Simulation summary

With r²SCAN, we obtain for the recoil ejection of GaF from the surface of HF-modified (0.9 nm⁻²) reconstructed a-InGaZnO$_4$ surface with OH (GaF launched as a whole along the outward normal, its Ga having 4 bonds to surface O and lying 1.70 Å below the outermost atom, 1.16 nm² surface cell, T = 0 K) (remark: a learned potential made the glass) a ⟨d(Ga-O)⟩ to the surface before the kick of 1.93 Å, an initial Ga-F bond length within the group of 1.86 Å, an initial net Bader charge of the group of 1.17 e, a Bader charge on the kicked Ga atom before the kick of 1.96 e and an average QTAIM charge of the O atoms directly bonded to it before the impulse of -1.29 e.